DFT results

With r2SCAN meta-GGA, we obtain for MgFe4Al (F-43m) a largest atomic moment of 2.62 μB, a magnetisation of 1.37 T, a size of the spin polarisation at Fermi level of 34 % and a lead of parallel spins over the best other order of 38 meV per magnetic atom.

Calculations on RbCrV2O7 (P2/c) with r2SCAN meta-GGA (remark: the magnetic order is undecided) yield a largest atomic moment of 2.32 μB, a magnetisation of 0.25 T and a lead of parallel spins over the best other order of 0.0 meV per magnetic atom.

With r2SCAN meta-GGA, we obtain for MnIr4 (I4/m) a largest atomic moment of 3.54 μB, a magnetisation of 0.00 T, a size of the spin polarisation at Fermi level of 0.00 % and a lead of parallel spins over the best other order of -108.9 meV per magnetic atom.

Calculations on dicobalt germanide (Co2Ge) (Pnma) with r2SCAN meta-GGA (remark: the magnetic order is undecided) yield a largest atomic moment of 1.21 μB, a magnetisation of 0.58 T, a size of the spin polarisation at Fermi level of 44 % and a lead of parallel spins over the best other order of 3 meV per magnetic atom.